First-principles data

When the recoil ejection of SiF from the surface of (111) face of silicon with F at a coverage of 2.6 nm⁻² substituting for H in an original termination of one H per outermost atom (outward momentum normal to the surface imparted to the entire SiF moiety, attached via 3 Si–Si bonds with its Si lying 1.62 Å beneath the topmost atom, 1.15 nm² simulation cell, 0 K) is calculated with DFT (r2SCAN) (remark: this method missed its lab check on differences between elements' cohesive energies), the frozen-atom removal energy (to take neutral SiF far away with every atom frozen) is 6.27 eV.